Calculated properties

crystal & space group & theory & speed of sound (longitudinal, polycrystalline) [km/s] & v$_{t}$ (polycrystal) [km/s] & θ$_{D}$^el [K] \\
\hline
Y$_{3}$ScGa$_{4}$ & Im$\bar{3}$m & PET-OMAD-S (machine-learned potential) & 4.462 & 2.430 & 292.2 \\
In$_{3}$AlP$_{2}$Sb$_{2}$ & Pm & PET-MAD-S 1.6 (machine-learned potential) & 4.230 & 2.280 & 247.6 \\
Au$_{2}$Al$_{3}$Zn & Pn$\bar{3}$m & MACE-MPA-0 (machine-learned potential) & 4.098 & 1.932 & 243.9 \\
Cu6PbWSe8 & F-43m & PET-OMAD-S (machine-learned potential) & 3.354 & 1.629 & 193.8 \\